The recoil ejection of Zr from the surface of clean ZrN(100) surface (primary knock-on atom Zr, 0.14 Å deeper than the outermost atom, 5 Zr–N bonds to the slab, directed along the normal toward vacuum, 0.84 nm² cell, 0 K) was studied in r2SCAN molecular dynamics (remark: not checked against measurements; the free atom's calculated spin isn't the real one's; from the kinematics of one elastic head-on hit from behind, so not a sputtering threshold), where its kinematic minimum of the He ion energy for producing the threshold recoil equals 61.2 eV, its kinematic minimum of the Ne ion energy for producing the threshold recoil equals 16.6 eV, its kinematic minimum of the Ar ion energy for producing the threshold recoil equals 11.6 eV, its kinematic minimum of the Kr ion energy for producing the threshold recoil equals 9.88 eV, its kinematic minimum of the Xe ion energy for producing the threshold recoil equals 10.2 eV and its minimum electron kinetic energy needed to reach the recoil threshold equals 314 keV.
Within r2SCAN molecular dynamics, the recoil ejection of N from the surface of (100) surface of TiN, initially bare, where 2.8 N per nm² are each replaced by 3 Cl (primary knock-on atom N, 2.65 Å deeper than the outermost atom, 4 N–Ti bonds to the slab, directed along the normal toward vacuum, 0.71 nm² cell, 0 K) (remark: not checked against measurements; it passes close to another atom; from the kinematics of one elastic head-on hit from behind, so not a sputtering threshold) is found to have a kinematic minimum of the He ion energy for producing the threshold recoil of 16.6 eV, a kinematic minimum of the Ne ion energy for producing the threshold recoil of 11.9 eV, a kinematic minimum of the Ar ion energy for producing the threshold recoil of 14.9 eV, a kinematic minimum of the Kr ion energy for producing the threshold recoil of 23.4 eV, a kinematic minimum of the Xe ion energy for producing the threshold recoil of 33.0 eV and a minimum electron kinetic energy needed to reach the recoil threshold of 68.7 keV.
Within r2SCAN molecular dynamics, the recoil ejection of Cl from the surface of initially bare cubic TaN(100), then modified (N replaced by 3 Cl: 5.2 per nm²) (PKA: outermost Cl with 4 Cl–Ta bonds to the surface, direction: outward normal, cell: 0.77 nm², temperature: 0 K) (remark: not checked against measurements; the fragment may still share charge with the slab where its flight was stopped; from the kinematics of one elastic head-on hit from behind, so not a sputtering threshold) is found to have a kinematic minimum of the He ion energy for producing the threshold recoil of 13.4 eV, a kinematic minimum of the Ne ion energy for producing the threshold recoil of 5.30 eV, a kinematic minimum of the Ar ion energy for producing the threshold recoil of 4.92 eV, a kinematic minimum of the Kr ion energy for producing the threshold recoil of 5.87 eV, a kinematic minimum of the Xe ion energy for producing the threshold recoil of 7.32 eV and a minimum electron kinetic energy needed to reach the recoil threshold of 73.9 keV.
The recoil ejection of W from the surface of F/W(110) at a coverage of 4.7 atoms/nm² (kick along the outward normal to W, 10 W-W and 1 W-F bonds to the surface, 1.59 Å below the highest atom, 0.85 nm² cell at 0 K) was studied in r2SCAN molecular dynamics (remark: this method missed its lab check on differences between elements' cohesive energies; the free atom's calculated spin isn't the real one's; it probably has to squeeze past another atom; from the kinematics of one elastic head-on hit from behind, so not a sputtering threshold), where its kinematic minimum of the He ion energy for producing the threshold recoil equals 133 eV, its kinematic minimum of the Ne ion energy for producing the threshold recoil equals 31.2 eV, its kinematic minimum of the Ar ion energy for producing the threshold recoil equals 19.0 eV, its kinematic minimum of the Kr ion energy for producing the threshold recoil equals 12.9 eV, its kinematic minimum of the Xe ion energy for producing the threshold recoil equals 11.5 eV and its minimum electron kinetic energy needed to reach the recoil threshold equals 591 keV.
Within r2SCAN molecular dynamics, the recoil ejection of Hf from the surface of bare m-HfO₂(1̄11) surface with HF added (0.8 per nm²) (out-of-plane outward kick to Hf, surface bonds 6 Hf-O and 1 Hf-F, 1.71 Å below the highest atom, 1.31 nm² cell, T 0 K) (remark: not checked against measurements; may be off, as the trajectory didn't conserve energy well; it passes close to another atom; from the kinematics of one elastic head-on hit from behind, so not a sputtering threshold) is found to have a kinematic minimum of the He ion energy for producing the threshold recoil of 282 eV, a kinematic minimum of the Ne ion energy for producing the threshold recoil of 66.3 eV, a kinematic minimum of the Ar ion energy for producing the threshold recoil of 40.5 eV, a kinematic minimum of the Kr ion energy for producing the threshold recoil of 27.8 eV, a kinematic minimum of the Xe ion energy for producing the threshold recoil of 24.8 eV and a minimum electron kinetic energy needed to reach the recoil threshold of 997 keV.
Within r2SCAN molecular dynamics, the recoil ejection of Ge from the surface of initially bare Ge(100), with buckled dimers (p(2×2)), then modified (added O: 3.1 per nm²) (kick along the outward normal to the Ge atom, which has 1 Ge-Ge and 3 Ge-O bonds to the surface and is outermost, 1.28 nm² cell at 0 K) (remark: this method missed its lab check on differences between elements' cohesive energies; may be off, as the trajectory didn't conserve energy well; from the kinematics of one elastic head-on hit from behind, so not a sputtering threshold) is found to have a kinematic minimum of the He ion energy for producing the threshold recoil of 21.3 eV, a kinematic minimum of the Ne ion energy for producing the threshold recoil of 6.18 eV, a kinematic minimum of the Ar ion energy for producing the threshold recoil of 4.60 eV, a kinematic minimum of the Kr ion energy for producing the threshold recoil of 4.23 eV, a kinematic minimum of the Xe ion energy for producing the threshold recoil of 4.59 eV and a minimum electron kinetic energy needed to reach the recoil threshold of 124 keV.
The recoil ejection of Cu from the surface of H/Cu(111) at a coverage of 9.1 atoms/nm² (kick along the outward normal to Cu, 9 Cu-Cu and 2 Cu-H bonds to the surface, 0.93 Å below the highest atom, 0.66 nm² cell at 0 K) was studied in r2SCAN molecular dynamics (remark: this method missed its lab check on differences between elements' cohesive energies; it probably has to squeeze past another atom; from the kinematics of one elastic head-on hit from behind, so not a sputtering threshold), where its kinematic minimum of the He ion energy for producing the threshold recoil equals 23.4 eV, its kinematic minimum of the Ne ion energy for producing the threshold recoil equals 7.12 eV, its kinematic minimum of the Ar ion energy for producing the threshold recoil equals 5.50 eV, its kinematic minimum of the Kr ion energy for producing the threshold recoil equals 5.31 eV, its kinematic minimum of the Xe ion energy for producing the threshold recoil equals 5.93 eV and its minimum electron kinetic energy needed to reach the recoil threshold equals 134 keV.
Within r2SCAN molecular dynamics, the recoil ejection of F from the surface of hydroxylated α-Al2O3(0001), with 15.3 bridging OH per nm², then modified (added HF: 0.7 per nm²) (kick along the outward normal to the F atom, which has 2 F-Al bonds to the surface and lies 3.22 Å below the highest atom, 1.37 nm² cell at 0 K) (remark: not checked against measurements; it probably comes clear as an ion, and the cost of making it neutral is counted; from the kinematics of one elastic head-on hit from behind, so not a sputtering threshold) is found to have a kinematic minimum of the He ion energy for producing the threshold recoil of 16.5 eV, a kinematic minimum of the Ne ion energy for producing the threshold recoil of 9.49 eV, a kinematic minimum of the Ar ion energy for producing the threshold recoil of 10.8 eV, a kinematic minimum of the Kr ion energy for producing the threshold recoil of 15.7 eV, a kinematic minimum of the Xe ion energy for producing the threshold recoil of 21.5 eV and a minimum electron kinetic energy needed to reach the recoil threshold of 76.3 keV.